Calculated properties

tetragonal Ga$_2$GeTe (space group I$\bar{4}$2d, No. 122) was studied in hybrid DFT (HSE06), where its computed minimum direct band gap equals 0.96 eV, its computed band gap with SOC equals 0.77 eV, its ρ equals 5.27 g/cc and its E$_{hull}$ (compound itself excluded from the hull) equals -18 meV atom⁻¹.